formula, symmetry, theory, formation enthalpy [eV/atom]
Ag8Se6S, "Pm-3, #200", r2SCAN+rVV10, -0.02